Computed values

Crystal & Symmetry & System & Method & Electron work function [eV] \\
\hline
Pd$_{16}$B$_{3}$(110) & #15 & - & RPBE & 4.60 \\
Ir$_{4}$Rh(121) & #87 & - & r2SCAN+rVV10 & 5.55 \\
Al$_{4}$Gd(101) & #74 & - & DFT (r2SCAN) & 4.03 \\
VGe(110) & #198 & - & DFT (r2SCAN) & 4.80 \\
Ti$_{2}$ZrS(021) & #63 & - & DFT (r2SCAN) & 3.71 \\
orthorhombic Dy$_3$InSe$_2$ & Immm, #71 & (103)-oriented surface & r2SCAN+rVV10 & 3.46 \\
Th2Mg3Cd & P63/mmc & (10-13) surface & r2SCAN+rVV10 & 3.57 \\
Zn$_{12}$Th(001) & #139 & - & DFT (r2SCAN) & 4.06 \\
MnW$_{2}$B$_{2}$(201) & #127 & - & DFT (r2SCAN) & 4.75 \\
Ga$_{5}$Zn$_{3}$La$_{2}$(110) & #115 & - & DFT (r2SCAN) & 3.88 \\
La$_{4}$N$_{3}$(101) & #12 & - & r2SCAN+rVV10 & 2.41 \\
La$_{2}$Sb(112) & #139 & - & DFT (r2SCAN) & 2.99 \\
ZnCu$_{2}$Y$_{2}$(001) & #71 & - & DFT (r2SCAN) & 2.52 \\
Co$_{13}$Fe$_{2}$(312) & #12 & - & DFT (r2SCAN) & 4.86 \\
MoW(110) & #227 & - & DFT (r2SCAN) & 4.71 \\
Sc5Se2 & C2/c & (310) surface & DFT (r2SCAN) & 3.12 \\
PdPt4 & Immm & (110) surface & DFT (r2SCAN) & 5.60 \\
Al$_{3}$Fe$_{2}$Si$_{3}$(011) & #14 & NSP calculation & DFT (r2SCAN) & 4.48 \\
PbPd$_{2}$BaAs(110) & #129 & - & DFT (r2SCAN) & 3.32 \\
Sn$_{2}$Zn$_{2}$Eu(201) & #129 & - & r2SCAN+rVV10 & 3.82 \\
SnGaSr(10-14) & #194 & - & DFT (PBEsol) & 3.71 \\
ZrGeSi(010) & #63 & - & DFT (r2SCAN) & 4.20 \\
SrCu4As2 & R-3m & (10-17) surface & DFT (PBEsol) & 4.15 \\
V$_{3}$Zr$_{3}$C(100) & #227 & - & DFT (r2SCAN) & 3.61 \\